Computed values

rhombohedral Fe3N2 [R-3c, No. 167], parallel (FM) spin order by PBEsol+SOC => magnetic moment per atom 0.26 μB per atom
orthorhombic CoCd2 [Fddd, No. 70] by r²SCAN => magnetic moment per atom 0.44 μB per atom